First-principles data

Compound & Case & Method & Remark & Electronic energy of the singlet state with respect to the triplet state [eV] \\
\hline
gaseous MoH2F2 & name: difluorodihydridomolybdenum & PBE0-D3(BJ)//ωB97X-D3(BJ) & the singlet is spin-contaminated, so the true gap may differ much; a ground state's spin is unsure & 0.21 \\
gaseous Ti(NH2)⁺ & triplet, cation of: amidotitanium & PBE0-D3(BJ)//ωB97X-D3(BJ) & the singlet is spin-contaminated, so the true gap is probably about twice this & 0.44 \\